Calculated properties

monoclinic Ge2 Si2 Ti1 Zr1 (C2); r²SCAN (remark: doubtful: it includes the strain energy of another functional's geometry); heat of formation: -0.44 eV atom⁻¹
trigonal Co2 Pt1 Si6 (P-3m1); PET-OMat-S (machine-learned potential); heat of formation: -0.45 eV atom⁻¹